{"compound": "La2Pt3NiIn2(11-20) slab", "space_group": "P3m1", "system": "d_slab = 11.4 Å", "method": "HISS", "work function [eV]": 3.42}
{"compound": "VRu3Si2(110) slab", "space_group": "P4/mmm", "system": "d_slab = 8.2 Å", "method": "r²SCAN", "remark": "doubtful", "work function [eV]": 4.71}
{"compound": "Ti3Ni2Si4", "space_group": "C2/m", "system": "(001) surface, 6.8 Å film", "method": "AM05", "work function [eV]": 3.85}
{"compound": "SrSn2Te3(010) slab", "space_group": "C2/m", "system": "d_slab = 6.8 Å", "method": "PBEsol", "work function [eV]": 4.88}
{"compound": "ZrIrAs(11-20) slab", "space_group": "P-6m2", "system": "d_slab = 10.8 Å", "method": "r²SCAN", "work function [eV]": 4.08}
{"compound": "IrRh2In4", "space_group": "R-3m", "system": "(10-11) surface, 3.8 Å film", "method": "optB88-vdW", "work function [eV]": 3.76}
{"compound": "HfZrSn(10-10) slab", "space_group": "P-62m", "system": "d_slab = 20.0 Å", "method": "r²SCAN", "work function [eV]": 3.85}
{"compound": "PtCuAl", "system": "film with its surfaces parallel to the (110) planes, thickness of about 8 Å, with substitution of the outermost Cu by Ag", "method": "r²SCAN", "work function [eV]": 4.31}
{"compound": "TiSi2-type RuAl2(010) slab", "system": "d_slab = 6.0 Å", "method": "LDA", "work function [eV]": 4.92}
{"compound": "Mg4Sc5Al(110) slab", "space_group": "P4/mmm", "system": "d_slab = 7.4 Å", "method": "PBEsol", "work function [eV]": 3.86}
{"compound": "ZrMoGe(010) slab", "space_group": "Pnma", "system": "d_slab = 5.3 Å", "method": "r²SCAN", "work function [eV]": 3.96}
{"compound": "BaInGe", "space_group": "P3m1", "system": "(11-20) surface, 6.8 Å film", "method": "HSE06", "remark": "doubtful", "work function [eV]": 3.13}
{"compound": "Ti5Ir6Zn(001) slab", "space_group": "Immm", "system": "d_slab = 12.3 Å", "method": "HSE12s", "work function [eV]": 4.70}
{"compound": "Pd5Ni", "space_group": "P4/mmm", "system": "(110) surface, 3.8 Å film", "method": "r²SCAN", "work function [eV]": 5.01}
{"compound": "hcp tin(11-20) slab", "space_group": "P63/mmc", "system": "d_slab = 8.4 Å", "method": "HSE06", "work function [eV]": 4.02, "experiment": "Sn (phase not stated): work function 4.42 eV (relatively uncertain value, contact potential difference)"}
{"compound": "Co4Ni(010) slab", "space_group": "Immm", "system": "d_slab = 3.5 Å", "method": "PBEsol", "work function [eV]": 4.83}